First-principles data

Task: estimate the PBEsol result for a neutral P-site vacancy (site 3 of 4) in triclinic In7P4Sb3 [P1] (28-atom cell, μi = μi(pure element)).
Answer: formation energy 2.06 eV

Task: estimate the r2SCAN0 result for GaAl2AsSb2 [P3m1].
Answer: computed largest spacing between adjacent energy levels near the Fermi level 1.303 eV and computed occupied-unoccupied gap 1.303 eV